Simulation summary

Calculations on Cu4ZrMg3 [R-3m, No. 166] with rev-vdW-DF2 yield a DOS within ~0.4 eV of EF of 0.439 states/eV per atom.
With DFT-HSE06, we obtain for a neutral aluminum-on-cobalt antisite defect (AlCo) in Al3Co [Cmcm, No. 63] (24-atom cell) a DOS within ~0.4 eV of EF of 0.249 states/eV per atom.
Calculations on RuPt12Pd3 [P4/mmm] with DFT-r2SCAN yield a DOS within ~0.4 eV of EF of 1.428 states/eV per atom.
With DFT-PBEsol, we obtain for a neutral silicon vacancy (VSi) (site 2 of 2) in NbSi4C5 [I-4m2, No. 119] (50-atom cell) (remark: doubtful: the cell isn't fully relaxed) a DOS within ~0.4 eV of EF of 0.231 states/eV per atom.
Calculations on germanium substituting for carbon (GeC) in chromium gallium carbide MAX phase (1 in 8) with DFT-PBEsol yield a DOS within ~0.4 eV of EF of 0.837 states/eV per atom, a spin polarisation of the electronic states near the Fermi level of 3.70 %, a total magnetic moment per cell of 1.746 Bohr magnetons and a largest local spin magnetic moment μ_spin of 0.760 Bohr magnetons.
With HISS, we obtain for a neutral scandium vacancy (VSc) in Al3IrRu2Sc3 [P-62m, No. 189] (27-atom cell) a DOS within ~0.4 eV of EF of 0.448 states/eV per atom.
Calculations on PdBaSbO6 [P312, No. 149] with HSE03 yield a DOS within ~0.4 eV of EF of 0.490 states/eV per atom.
Calculations on O substituting for N in Zr3SnN [Cmcm] (1 in 6) with DFT-r2SCAN yield a DOS within ~0.4 eV of EF of 0.477 states/eV per atom.
With OFR2, we obtain for N substituting for Te in Nb5Te4 [I4/m] (1 in 12) a DOS within ~0.4 eV of EF of 0.584 states/eV per atom.
With DFT-HSE06, we obtain for aluminum substituting for silicon (AlSi) (site 2 of 2) in Mn4ZrCaSi4 [P4/mmm, No. 123] (1 in 16) a DOS within ~0.4 eV of EF of 0.281 states/eV per atom, a total magnetic moment per cell of 61.56 Bohr magnetons and a largest local spin magnetic moment μ_spin of 4.063 Bohr magnetons.
Calculations on selenium substituting for arsenic (SeAs) in luzonite Cu3AsS4 (1 in 4) with N12 yield a DOS within ~0.4 eV of EF of 0.331 states/eV per atom.
With DFT (LDA), we obtain for ordered Mg0.5Zn0.5TiPd2 [R-3m, No. 166] a DOS within ~0.4 eV of EF of 0.849 states/eV per atom.
With DFT-r2SCAN, we obtain for silver substituting for ruthenium (AgRu) in CuRu2Nb [P4/mmm, No. 123] (1 in 16) a DOS within ~0.4 eV of EF of 0.782 states/eV per atom.
With DFT-PBEsol, we obtain for a neutral hydrogen interstitial (H(i)) in GaTi [P-1, No. 2] (32-atom cell) (remark: doubtful: it relaxed to a cell whose proportions differ from the given one's by over 8%) a DOS within ~0.4 eV of EF of 0.719 states/eV per atom.
Calculations on lutetium substituting for yttrium (LuY) in Mn2YPN [Cmcm, No. 63] (1 in 6) with DFT-HSE06 yield a DOS within ~0.4 eV of EF of 0.330 states/eV per atom, a spin polarisation of the electronic states near the Fermi level of 5.93 %, a total magnetic moment per cell of 32.56 Bohr magnetons and a largest local spin magnetic moment μ_spin of 2.523 Bohr magnetons.
Calculations on zirconium substituting for tantalum (ZrTa) in AlNiCoTa [F-43m, No. 216] (1 in 8) with DFT-HSE06 yield a DOS within ~0.4 eV of EF of 0.341 states/eV per atom, a spin polarisation of the electronic states near the Fermi level of -20.26 %, a total magnetic moment per cell of 17.07 Bohr magnetons and a largest local spin magnetic moment μ_spin of 1.728 Bohr magnetons.